Mo4S2Se3Te3 (P1, No. 1), neutral tellurium on the sulfur site (Te_S) (site 2 of 2), 24 atoms per supercell, pure elements as reference
functional: r2SCAN+rVV10+SOC
remark: doubtful: it includes the strain energy of another functional's geometry
defect formation energy: 1.3 eV

In3AlAs2Sb2 (Amm2, No. 38), neutral antimony on the aluminum site (Sb_Al), calculated in a cell of 32 atoms
functional: TM
theoretical gap between filled and empty levels: 0.081 eV